First-principles data

As2TeSeS in Cc
functional: optB86b-vdW
magnetic moment: 0.00 μB/atom

GeMoSe₅ in #7
functional: r2SCAN+rVV10
magnetic moment: 0.00 μB/atom

Co2Ti4N3 in P4/mmm
functional: DFT (PBEsol)
magnetic moment: 0.00 μB/atom

alpha-quartz SiO2 in P3221
functional: r2SCAN0
magnetic moment: 0.00 μB/atom